crystal	space group	method	result	experimental value
1T-ZrS2	P-3m1	revPBE+D3	static dielectric constant κ 36	static permittivity 34.5 (CdI2 type, in the basal plane, 298 K, infrared reflectance)
lutetium nickel carbide (LuNiC<sub>2</sub>)	Amm2	rev-vdW-DF2	mean atomic volume 11 Å3/atom	-